Calculated properties

When GeTe2 in #92 is calculated with hybrid DFT (HSE06), the calculated band gap Eg is 1.1 eV. Experimentally, GeTe2 (phase not stated) has an optical gap of 0.84 eV (film, annealed at 60 °C, partly crystallised, Tauc plot).